nickel disilicide (111) on top of zirconium(0001) by r2SCAN+rVV10 => work per unit area to separate the interface into two free surfaces 3.67 J/m², minimum distance across the interface d$_{min}$ 2.57 Å, contact potential difference V$_{CPD}$ 0.16 eV
chromium aluminum carbide (0001) on top of YGe$_3$(001) by r2SCAN+rVV10 => work per unit area to separate the interface into two free surfaces 3.40 J/m², minimum distance across the interface d$_{min}$ 2.31 Å, contact potential difference V$_{CPD}$ 0.65 eV
tungsten disulfide (0001) on top of Ba$_2$PCl(0001) by r2SCAN+rVV10 => work per unit area to separate the interface into two free surfaces 0.18 J/m², minimum distance across the interface d$_{min}$ 3.09 Å, interfacial dipole 0.31 eV
Fd-3m Bi2Ir2O7(100) on P21/c La2SiO5(100) by r2SCAN+rVV10 (remark: this method failed a lab check: work of separation) => work per unit area to separate the interface into two free surfaces 1.32 J/m²